According to MACE-MPA-0 (machine-learned potential), orthorhombic ScTiPt$_2$ (space group Amm2) has a lowest optical phonon at the zone centre (negative if imaginary) of 73.53 cm⁻¹.